DFT results

formula; case; functional; remark; result
nitrogen dangling bond with three Ga neighbours plus an added F atom, near the interface of Si3N4 grown on the polar faces of GaN; 1.1 Å into the GaN from interface 2, the N face, (000-1), of GaN against Si3N4; HSE; "one site in one model; the site was built around H, so may be tight; a lower structure may be missing; the passivant doesn't stay bonded at the defect; the defect moves or rebonds away from this site; not checked against measurements"; dissociation energy to interstitial F 4.9 Å inside the GaN, Fermi level at the bottom of the GaN conduction band 1.51 eV
Ga dangling bond (backed by three N) after F addition, near the interface of SiO2 on the polar faces of GaN; 0.7 Å into the GaN from interface 1, the Ga face, (0001), of GaN against SiO2; r²SCAN; "one site in one model; the site was built around H, so may be tight; a lower structure may be missing; not checked against measurements"; F passivation (binding) energy vs. interstitial F at 4.9 Å depth in GaN, EF − E_VBM = 0 in GaN, positive if bound 3.44 eV